Computed values

Calculations on a Ca atom occupying a Hf lattice site paired with an O monovacancy in monoclinic HfO$_2$ [P2$_1$/c] (charge +1, spin 1/2, on the O site with 3 Hf at a mean 2.08 Å, about C1 symmetry, nucleus: Ca with 6 O at 2.20 to 2.32 Å, part of the defect, 2.26 Å from the atom with the most spin) with r²SCAN on HSE06 geometries (remark: this charge is never the stable one) yield a C$_Q$(⁴³Ca) of -6.47 MHz and a ∫(ρ↑ − ρ↓) dV over the atom's Voronoi cell of -0.001 electrons. Calculations on Nb on Al's site in Al8SbAs7 [F-43m] (an ordered alloy, on the 16e site with 4 As neighbours at a mean 2.48 Å) with hybrid DFT (HSE06) yield a d$_{NN}$(Nb–As) at q = +1 of 2.54 Å, an off-center displacement of Nb (charge state +1) of 0.05 Å, a d$_{NN}$(Nb–As) at q = 0 of 2.57 Å and an off-center displacement of Nb (charge state 0) of 0.02 Å. Calculations on a Ca atom occupying a Sn lattice site in rutile SnO$_2$ (net spin 3 μB at charge +1 and 2 μB at charge 0) with DD-r²SCAN + one-dimensional multiphonon theory with HSE06 coupling (remark: the spin is unsure; from an extrapolated curve; near or past the s-wave limit, so it only shows fast capture; such values missed their lab check badly, and real capture can be far faster) yield a σ$_p$ (direct multiphonon, 300 K, q = 0) of 4.2e-14 cm². Calculations on a Hf atom occupying an Al lattice site in aluminum nitride (AlN) (charge -1, spin 1, about Cs symmetry, nucleus: Al with 4 N at 1.87 to 1.90 Å, 3.07 Å from the atom with the most spin) with PBEsol on HSE06 geometries (remark: the ground state is unsure) yield an e²qQ/h of ²⁷Al of -1.47 MHz and a ∫(ρ↑ − ρ↓) dV over the atom's Voronoi cell of 0.017 electrons. Calculations on Sb_2 on clean ZrN(100) (unreacted with the surface) with r²SCAN+rVV10 (remark: this method missed its lab check; the program warned about an electronic state) yield an energy of the heaped or upright form relative to the flat-lying form of 1.52 eV. With PBEsol ΔSCF on r²SCAN+rVV10 geometries, we obtain for a surface In atom (bonded to 5 O, and to N of the adsorbate; 1.2 Å below the adsorbate-free surface's top heavy atom) beside intact adsorbed pyridine on bixbyite In$_2$O$_3$ exposing an adsorbate-free (111) plane (coverage 0.56 per nm²) an In 3d5/2 relative binding energy (substrate line set to zero) of 0.21 eV. Calculations on a free-standing (101) film of 6 cation layers cut from tetragonal (P42/nmc) Hf0.5Zr0.5O2 (indexed on a 3.6 × 3.6 × 5.2 Å cell, Hf and Zr in alternate planes, with 2 H2O taken up on each face, doped with 2 Gd for Hf and 1 O vacancy per 45 Å² cell, dopants in the middle layers) with one-shot HSE06 on r²SCAN+rVV10 orbitals and geometries (remark: not checked against measurements; sensitive to the arrangement of H; the k-mesh can miss a band edge; 4f levels left out) yield an ionisation energy at the face with the higher vacuum level before doping of 7.67 eV, an ionisation energy at the face with the lower vacuum level before doping of 7.10 eV, an EA of the face with the higher vacuum level before doping of 2.25 eV, an E$_A$ at the face with the lower vacuum level prior to doping of 1.68 eV and a calculated band-gap energy (counting any surface states) of 5.42 eV. Calculations on NH2 adsorbed on GaAs(100)-(2×2), ending in As dimers with one H each (coverage 0.78 per nm², intact) with r²SCAN+rVV10 (remark: a self-trapped state could be lower; the gap nearly closes, so it's sensitive to the cell and method; at best metastable, as a reacted form is lower in r2SCAN+rVV10) yield an adsorbate charge state from Bader charge analysis (net charge, electron gain negative) of -0.53 e, a vacuum energy level shift on adsorption of -0.14 eV and an adsorbate spin magnetic moment from Hirshfeld partitioning (absolute value) of 0.02 Bohr magnetons. Calculations on a C atom (bonded to 3 H and O; one of 4 alike) of intact adsorbed Ti(OMe)4 on clean (010)-oriented NiSi surface (Pnma convention, b shorter than a and c) (coverage 0.89 per nm²) with RPBE ΔSCF on r²SCAN+rVV10 geometries (remark: its lab check passed, but had no case like this; the thin slab distorts; the surface is metastable, as it has a lower form; partly dissociated, with a bond stretched by over 18%) yield a C 1s core-level binding energy relative to E$_F$ (calibrated against one experimental peak) of 286.74 eV. With r²SCAN+rVV10, we obtain for the reaction Zr-O + NH3 → Zr-NH2 + H-O of one molecule with one Zr-O bond in amorphous phase of Zr$_2$Al$_2$O$_7$ (at one 2.17 Å bond picked as typical, with the attacked Zr bonded to 8 O, and the leaving O to 1 Al and 2 Zr at angles of 97° and 112° to the bond, at the transition state) (remark: a learned potential made the glass; other bonds change too; the attacked bond doesn't fully break) an imaginary frequency (rest of the glass fixed) of 421 1/cm, a leaving-group distance d(Zr–O_lg) at the attacked Zr of 2.73 Å, a r(Zr_attacked–N_molecule) of 2.16 Å, a separation between the incoming molecule's N and the transferred H of 1.80 Å and an internuclear distance r from the migrating H to the leaving-group O of 0.97 Å. Calculations on the Ru interstitial in magnesium zinc selenide (MgZnSe$_2$) [P$\bar{4}$m2] (an ordered alloy) with r²SCAN+rVV10 yield a QTAIM charge of the Ru atom with the defect in the +2 charge state of 0.33 e, a QTAIM charge of the Ru atom with the defect in the +1 charge state of 0.13 e, a QTAIM charge of the Ru atom with the defect in the 0 charge state of -0.08 e and a QTAIM charge of the Ru atom with the defect in the -1 charge state of -0.36 e. With r²SCAN+rVV10//rev-vdW-DF2, we obtain for Rh(acac)3* → Rh(acac)2* + acac* on B-precovered Rh(111) (23.5 B/nm²) (1.57 nm² cell, acac: acetylacetonate) (remark: the same calculation in rev-vdW-DF2 missed its lab check on clean surfaces' barriers; the layer has a lower arrangement that the search missed; the surface itself rearranges; the energy of spin polarization is rev-vdW-DF2's; the search may have missed a lower arrangement of the layer; DFT didn't follow the whole path; the slab's lower magnetic state isn't used; it binds differently on the clean surface; the clean surface's value is doubtful) a change in apparent activation energy relative to the clean surface, both measured from the gas phase of 1.74 eV. With RPBE, we obtain for Pd diffusion along the Σ3 (111)[1-10] symmetric tilt grain boundary in fcc Cu (remark: the same calculation in r2SCAN missed its lab check) an activation energy for diffusion along [1$\bar{1}$0] (including any defect formation energy) of 1.77 eV, an activation energy for diffusion along [11$\bar{2}$] (including any defect formation energy) of 1.77 eV, an activation energy in the easiest direction minus the bulk value of -0.06 eV and a segregation-corrected activation energy difference, Q$_{gb}$ + E$_{seg}$ − Q$_{bulk}$ (easiest direction) of -0.05 eV. Calculations on the reaction H* + H* → H2(g) (recombinative desorption) at two top atoms that face each other across a trough (Al-H and Sb-H) on otherwise clean (110)-oriented AlSb surface (1.61 nm² cell) with RPBE//r²SCAN+rVV10 (remark: not checked against measurements) yield an energy of reaction to the separated products of -0.52 eV, a reaction energy to the adsorbed products, before desorption of -0.46 eV and an energy cost of desorbing the gaseous product from the surface of -0.06 eV. Calculations on the gas-phase dissociation Y(NH2)(NMe2)2⁻ → Y(NH2)(NMe2) + NMe2⁻ with ωB97M-V//ωB97X-D3(BJ) (remark: not checked against measurements) yield a fragmentation energy at 0 K of 3.38 eV. Calculations on a Rh atom occupying a Ge lattice site in rutile GeO$_2$ [P4$_2$/mnm] (charge 0, spin 1/2, about D2h symmetry, nucleus: Rh with 6 O at 1.93 to 1.95 Å, part of the defect and with the most spin) with PBEsol on HSE06 geometries (remark: transition-metal guests' couplings missed their lab check; the orbital term is left out, and may be large) yield an A$_{iso}$(¹⁰³Rh) of 24.3 MHz and an anisotropic ¹⁰³Rh hyperfine constant b (A∥ = a + 2b) of 20.2 MHz.